DFT results

When Cd5SeS4 (R3m) is calculated with r²SCAN+rVV10, the bulk modulus is 61 GPa.

We ran r²SCAN+U on Fe2O3 (I4_1/amd) and found that its largest atomic moment is 3.91 μB, its magnetisation is 1.04 T and its lead of parallel spins over the best other order is -168 meV per magnetic atom. As measured, Fe2O3 (α, corundum, R-3c) has an ordered moment of 5 μB (for Fe, approximate, neutron diffraction). As measured, Fe2O3 (γ) has a saturation magnetisation of 0.503 T.

When CsPN2 (C2/c) is calculated with DFT-HSE06, the formation energy is -0.58 eV per atom.

We ran r²SCAN+rVV10 on BBi (Cmme) and found that its density is 9.39 g/cm³, its energy above competing phases is 309 meV/atom, its cohesive energy is 4.12 eV/atom and its states at Fermi level is 0.30 per eV per atom.

When ZnSbCl7 (P-1) is calculated with r²SCAN+rVV10, the calculated band gap is 2.05 eV.

When the (111) face of orthorhombic CrB is calculated with DFT-r2SCAN, the work function is 5.04 eV. Experimentally, CrB (Cmcm) has a work function of 3.02 eV (extrapolated to 0 K from linear high-temperature dependence).

We ran r²SCAN+rVV10 on BiSc3O6 (P2_1) and found that its net magnetic moment is 0.00 μB per atom.

We ran r²SCAN+rVV10 on YZrAsS5 (P-1) and found that its formation energy is -1.45 eV per atom.

When CaNb2S6 (P1) is calculated with DFT-r2SCAN, the largest atomic moment is 0.39 μB, the magnetisation is 0.00 T, the size of the spin polarisation at Fermi level is 0.00 % and the lead of parallel spins over the best other order is -15 meV per magnetic atom.

When ScAl3C3 (Pnma) is calculated with DFT-r2SCAN, the formation energy is -0.49 eV per atom.

When ZnCo3N4 (P-43m) is calculated with DFT-r2SCAN, the bulk modulus is 169 GPa.

We ran DFT-r2SCAN on DyFe4Si2 (Pnnm) (remark: 4f levels left out) and found that its calculated band gap is 0.00 eV.

We ran r²SCAN+rVV10 on Ag2Mg2O3 (I4_1/amd) and found that its volume is 13.9 Å³ per atom.

When Cu3Os4O12 (Im-3) is calculated with r²SCAN+U, the formation energy is -1.05 eV per atom.

We ran r²SCAN+rVV10 on AgGa2As (C2) and found that its net magnetic moment is 0.00 μB per atom.

When Bi3InO6 (R-3) is calculated with DFT-r2SCAN, the shear modulus is 32 GPa and the Young's modulus is 84 GPa.

We ran DFT-r2SCAN on Na2HfSiO5 (P2_1/c) (non-spin-polarized) and found that its volume is 13.1 Å³ per atom.

We ran r²SCAN+rVV10 on Pb2ZrO5 (P2_1/c) and found that its calculated band gap is 2.56 eV.

When Cr2MnGe (I-4m2) is calculated with DFT-r2SCAN, the net magnetic moment is 0.74 μB per atom.

We ran r²SCAN+rVV10 on the (21-30) face of Hg3Cd4Te6I2 (P3m1) and found that its surface energy is 0.29 J/m².

We ran DFT-r2SCAN on Sr5CoP4 (P21) and found that its volume is 28.8 Å³ per atom.

When NaNdF4 (P3) is calculated with r²SCAN0, the density is 5.17 g/cm³ and the energy above competing phases is -16 meV/atom.

We ran DFT-HSE06 on MnGa(AsO4)2 (C2) and found that its largest atomic moment is 3.20 μB, its magnetisation is 0.25 T and its lead of parallel spins over the best other order is 0.0 meV per magnetic atom.

We ran r²SCAN+rVV10 on Cu3Ge2Sb5 (P1) and found that its density is 6.93 g/cm³, its energy above competing phases is 51 meV/atom, its cohesive energy is 3.40 eV/atom and its states at Fermi level is 0.16 per eV per atom.